compound  space group  case  functional  remark  result
alpha-quartz SiO2  P3221  C on Si's site next to Ge on Si's site, charge +1, C1 symmetry, local vibrational mode: the 2nd highest of 2  r²SCAN  its lab check passed, but had no case like this  isotope shift of the harmonic wavenumber (¹³C in place of ¹²C at the defect's C) -38.8 cm-1
gaseous TiH3(SH)  -  name: trihydrido(sulfanyl)titanium  ωB97M-V//ωB97X-D3(BJ)  -  S 3p share of the orbital emptied by vertical ionization 86 %; Ti 3d share of the orbital emptied by vertical ionization 9 %; root-mean-square radius of the orbital emptied by vertical ionization 1.4 Å
gas-phase reaction Te(NiPr2)2 → TeH(NiPr2) + iPrN=CMe2  -  -  transition-state theory on CCSD(T)//PBE0-D3(BJ)  not checked against measurements  log10 of the high-pressure rate constant in s⁻¹ (200 °C) -6.1; log10 of the high-pressure rate constant in s⁻¹ (300 °C) -2.7; log10 of the high-pressure rate constant in s⁻¹ (400 °C) -0.3
single gas-phase pair of neutral Li and Cd atoms  -  lowest unrestricted SCF solution located  scalar-relativistic r2SCAN  -  expectation value of S² (0.35 Å apart) 0.76; expectation value of S² (0.4 Å apart) 0.76; expectation value of S² (0.45 Å apart) 0.76; expectation value of S² (0.5 Å apart) 0.76; expectation value of S² (0.6 Å apart) 0.76; expectation value of S² (0.7 Å apart) 0.76
S substituting for Al at the coincidence interface of RuAl(110) with Ti-terminated TiN(111)  -  one impurity atom per 1.64 nm², near-coincidence match of 13:21 surface cells, in-plane rotation 11.3°, misfit accommodated by straining TiN 1.7% and -1.2%  RPBE  the same calculation in r2SCAN missed its lab check; an idealized interface, with no sites tried inside the TiN; the conductor would break within itself first  Rice-Wang change in the work of separation per solute atom (negative if embrittling) (solute on the RuAl fracture surface) -0.26 eV
a-In–Ga–Zn–O with cation ratio In:Ga:Zn = 5:1:3  -  In atom (neighbours O at 2.12, 2.12, 2.13, 2.18, 2.39 and 2.50 Å; nearest metal Zn at 3.01 Å; 5.82 Å from the defect) at an O vacancy holding one H (charge 0; as H on metal; the missing O was bonded to 2 In, 1 Ga and 1 Zn; nearest metals Ga at 2.0 Å, In at 2.1 Å, In at 2.2 Å, Zn at 2.4 Å and In at 3.4 Å)  r²SCAN  a learned potential made the glass; this form is never the stable one in HSE06  net s spin on the atom (in its PAW sphere) 0.001 electrons; net p spin on the atom (in its PAW sphere) 0.001 electrons; net d spin on the atom (in its PAW sphere) 0.000 electrons
a-InGaZnO4 obtained at a quenching rate of 270 K ps⁻¹  -  O atom (bonded to 1 In and 2 Ga; 3.35 Å from the defect) at an O vacancy (charge +2; the missing O was bonded to 1 In and 3 Zn; nearest metals Zn at 1.9 Å, Zn at 2.1 Å, In at 2.6 Å, Zn at 2.9 Å and Ga at 3.3 Å)  HSE06 on r2SCAN geometries  such values missed their lab check; a learned potential made the glass; includes a lasting rearrangement of the glass  quadrupole coupling C_Q of ¹⁷O 5.09 MHz
hydroxylated monoclinic HfO2(-111), with 2.3 terminal OH and 2.3 bridging OH per nm²  -  Hf atom (bonded to 4 N, and to 2 O of the surface) of intact adsorbed Hf(NMe2)4, coverage 0.76 per nm²  HSE06 ΔSCF on r2SCAN+rVV10 geometries  not checked against measurements; at best metastable, as a reacted form is lower; less sure for a transition metal in a compound  core-level Hf 4f7/2 binding-energy shift (relative to Hf bonded to 4 N in gaseous Hf(NMe2)4) 0.76 eV
a-In–Ga–Zn–O with cation ratio In:Ga:Zn = 2:1:1  -  O atom (bonded to 1 In and 2 Ga at 1.82 to 2.19 Å), quenched structure 4, no defects  HSE06 on r2SCAN geometries  such values missed their lab check; a learned potential made the glass  quadrupole coupling C_Q of ¹⁷O 4.38 MHz
clean Mo(110)  -  ordered monolayer of the phosphonic acid C10H6F17O3P (R-PO(OH)2 → RPO3* + H2, R = 1H,1H,2H,2H-perfluorodecyl), 1-molecule cell, 3.58 molecules/nm²  optB88-vdW on rev-vdW-DF2 geometries  this kind of calculation missed its lab check; such changes were mostly too negative; noisy by about 0.05 eV  change in work function on coating -0.07 eV
Al2O3 (amorphous, 7.2 surface F per nm²)  -  F atom (bonded to Al of the surface) of reacted XeF2 (split into Xe (with no bond to the surface) and 2 × F (on Al)), 0.90 nm⁻² coverage  r2SCAN ΔSCF on r2SCAN+rVV10 geometries  its lab check passed, but had no case like this; one small patch, and a learned potential made the glass; the surface is metastable, as it has a lower form; other products may be lower  core-level F 1s binding energy (from the vacuum level of the adsorbate-free surface, calibrated to one measured line) 690.67 eV
butanal adsorbed on Ru(0001), with a full layer of H in fcc hollows  -  coverage 0.99 per nm², reacted: C4H9O (with H from the surface, on Ru)  vdW-DF2  not checked against measurements; other products may be lower  reactive adsorption energy from the gas (negative if exothermic) -0.86 eV
Si(100)-2×1:Cl, with a single Cl on every dimer atom  -  GeCl4 adsorbed, 1.18 nm² supercell  r2SCAN+rVV10  not checked against measurements  molecular adsorption energy (negative if bound) -0.30 eV
HfBr3* → HfBr2* + Br* on Hf/N-terminated HfN(100)  -  -  RPBE//rev-vdW-DF2  this method puts whole depositions too far uphill; the program warned about an electronic state  reaction energy (each species adsorbed separately) -0.30 eV
Σ21 (541)[-111] symmetric tilt grain boundary in rock-salt TiN  -  -  r2SCAN + Landauer transport  this method missed its lab check on pure metals' clean boundaries; may not be converged  specific resistance 0.797 fΩ m²; mean electron reflection probability 50.3 %; Landauer conductance per area 0.6309 ×10¹⁵ S/m²
amorphous In-Ga-Zn oxide (In:Ga:Zn = 1:1:2)  -  O atom (neighbours Ga at 1.87 Å (which has 4 O), Zn at 1.91 Å (5 O), In at 2.13 Å (4 O), Zn at 2.16 Å (3 O); 2.5 Å from the defect) at interstitial H (charge -1; as H on metal; nearest metals Zn at 1.7 Å, Zn at 1.9 Å, In at 2.2 Å, Zn at 2.7 Å and Ga at 3.5 Å)  r2SCAN ΔSCF  not checked against measurements; a learned potential made the glass; usually not the lowest form at this charge; without the cell's charged background, about 0.2 eV higher per unit of positive charge  core-level O 1s binding-energy shift (relative to its element's mean in the defect-free film) 0.20 eV
amorphous In-Ga-Zn oxide (In:Ga:Zn = 1:3:6)  -  O atom (bonded to 1 Ga and 3 Zn; 3.57 Å from the defect) at an O vacancy holding one H (charge +1; as H on metal; the missing O was bonded to 1 In and 2 Zn; nearest metals Zn at 1.9 Å, In at 2.1 Å, Zn at 2.4 Å, Zn at 3.0 Å and Zn at 3.0 Å)  r²SCAN  such values missed their lab check; a learned potential made the glass  quadrupole coupling C_Q of ¹⁷O -2.10 MHz; field-gradient asymmetry η 0.61
polar orthorhombic Hf0.5Zr0.5O2 whose cation sites are 12.5% Y and 6.25% Ge, with 3.12% of the O sites vacant to compensate  -  stress-free, Hf13Zr13Y4Ge2O62 SQS supercell, one configuration  HSE  not checked against measurements  lattice constant a 5.256 Å; lattice constant b 5.089 Å; lattice constant c 5.118 Å
aqueous deprotonation reaction [Al(C6H4O2)(H2O)4]⁺ → [Al(C6H4O2)(OH)(H2O)3] + H⁺  -  ligand, in any protonation state: catecholate  PBE0-D3(BJ)/SMD//B3LYP-D4 with 12 explicit outer waters  the same calculation in ωB97M-V/SMD missed its lab check; the method's mean absolute error on like measurements is 2.2 log units  pKa at 25 °C 3.9
SiH4 on the bare ZrN(100) surface  -  adsorbed without dissociation, 0.73/nm²  vdW-DF2  -  shortest bond from adsorbate Si to surface N 1.77 Å
aqueous HO2⁻ etch step that breaks the Si-O bond of the SiO2 model cluster Si(OH)2F-OSiH3 but not the etchant's O-O bond  -  explicit solvation by 3 further H2O, 1 mol dm⁻³ etchant, by an associative mechanism  r2SCAN-D4/SMD//B3LYP-D4  this method missed its lab check  Gibbs energy of the reactant complex relative to the separated reactants (25 °C) -32.0 kJ/mol; Gibbs energy of the first transition state relative to the separated reactants (Si-O forms, 25 °C) 1.7 kJ/mol; Gibbs energy of the intermediate relative to the separated reactants (adduct, 25 °C) -23.8 kJ/mol; Gibbs energy of the second transition state relative to the separated reactants (Si-O breaks, 25 °C) 29.8 kJ/mol; Gibbs energy of the product complex relative to the separated reactants (25 °C) -7.5 kJ/mol
isolated slab of 6 cation layers cut parallel to the (-201) plane of β-Ga2O3 (space group C2/m)  -  indices based on a 12.2 × 3.0 × 5.8 Å unit cell, bare surfaces  r2SCAN+rVV10  not checked against measurements  spacing between cation layers 1 and 2 (counted from the surface, mean of both faces) 1.347 Å; spacing between cation layers 2 and 3 (counted from the surface, mean of both faces) 3.019 Å; spacing between cation layers 3 and 4 (counted from the surface, mean of both faces) 1.842 Å
(001)-oriented SrRuO3/P4mm-BaTiO3/SrRuO3 heterostructure with SrO-terminated electrodes under short-circuit boundary conditions  -  17 cation planes thick, ending in TiO2, cubic perovskite SrRuO3 strained to fit the film, abrupt single-domain model, with Hf in place of all the outermost cations at its top interface, polarized away from the top interface  LDA on r2SCAN+rVV10 geometries  not checked against measurements; a band edge may be pinned at the Fermi level  out-of-plane electric field in the film (negative if it opposes the polarization) -1.8 MV/cm
gaseous CF3CH2CHF2⁻  -  doublet, rearranged, anion of: 1,1,1,3,3-pentafluoropropane  ωB97X-D3(BJ)  the ion is at best metastable  shortest C-F distance 1.364 Å; shortest C-H distance 1.089 Å; shortest C-C distance 1.447 Å